{"formula": "PtTe2", "case": "sheet", "xc": "r2SCAN", "ionisation energy [eV]": 4.9}
{"formula": "PtSSe", "case": "nanosheet, biaxial strain ε_∥ = +2%", "xc": "PBEsol", "ionisation energy [eV]": 5.8}
{"formula": "Ga6Te3SeS2", "case": "nanosheet", "xc": "PBEsol", "remark": "doubtful", "ionisation energy [eV]": 5.3}
{"formula": "BiSbS3", "case": "sheet", "xc": "HSE06", "ionisation energy [eV]": 6.4}
{"formula": "ordered In0.5Ga0.5S", "case": "nanosheet", "xc": "PBE", "remark": "doubtful", "ionisation energy [eV]": 6.2}
{"formula": "MoS2 (molybdenum disulfide)", "case": "nanosheet, biaxial strain ε_∥ = -2.4%", "xc": "WC", "ionisation energy [eV]": 5.9}
{"formula": "GeSSe", "case": "sheet", "xc": "HSE06@PBE", "remark": "doubtful", "ionisation energy [eV]": 6.0}
{"formula": "MoIrSe4", "case": "nanosheet", "xc": "PBEsol", "ionisation energy [eV]": 4.6}
{"formula": "WMoS4", "case": "sheet, +3% uniaxial strain in its plane, at right angles to a shortest lattice vector", "xc": "PBE", "ionisation energy [eV]": 5.8}
{"formula": "ordered PbS0.5Se0.5", "case": "nanosheet, biaxial strain ε_∥ = +1%", "xc": "HSE06@PBE", "ionisation energy [eV]": 4.7}
{"formula": "ScGeSbTe4", "case": "nanosheet", "xc": "r2SCAN", "remark": "doubtful", "ionisation energy [eV]": 4.9}
{"formula": "Bi2S3 (bismuth sulfide)", "case": "nanosheet", "xc": "LDA", "ionisation energy [eV]": 6.4}